Simulation summary

| crystal | case | theory | mean C–W bond distance between adsorbate and surface [angstrom] | mean net Bader charge of the largest adsorbed fragment per molecule [e] | difference in cell dipole moment, inhibited minus uninhibited surface (positive if its positive end points outward) [e Å] |
|---|---|---|---|---|---|
| clean (110) facet of W | full inhibitor layer of 3-hexyne (bound by hexyne → C6H9* + ½ H2), supercell area 1.48 nm², surface density 3.4 molecules per nm² | r²SCAN+rVV10 | 2.26 | -1.44 | 1.17 |